Computed values

Crystal	Case	Functional	Remark	Quadrupole coupling C_Q of ¹⁷O [MHz]
amorphous InGaZnO4 cooled from the melt at 270 K/ps	O atom (bonded to 2 In and 2 Zn; to 2 In and 1 Zn without the defect; 2.80 Å from the defect) at interstitial H (charge -1; as a hydroxyl; nearest metals Zn at 2.6 Å, In at 2.6 Å, In at 2.7 Å, Ga at 3.0 Å and In at 3.4 Å)	HSE06 on r²SCAN geometries	such values missed their lab check; a learned potential made the glass; metals trap two of the electrons, and in HSE06 such forms are almost never as stable as charge +1	4.48